Calculated properties

Q: What does r2SCAN give for trigonal Ir2SrO6 (P-31m, trigonal) (remark: doubtful)?
A: The average volume per atom is 13.9 Å³ per atom.

Q: What does vdW-DF3-opt2 give for orthorhombic PdTl2Cl3Br (Amm2, orthorhombic)?
A: The average volume per atom is 30.6 Å³ per atom.

Q: What does AM05 give for tetragonal AlIr2TiY (I-4m2, tetragonal)?
A: The formation enthalpy is -0.81 eV/atom.

Q: What does PET-MAD-S 1.6 (machine-learned potential) give for monoclinic Cu3GaSc2O6 (C2/m, monoclinic)?
A: The mean phonon thermal conductivity κph at a temperature of 300 K is 15.50 W/mK and the mean κ_lat of the monoisotopic crystal at room temperature is 15.68 W/mK.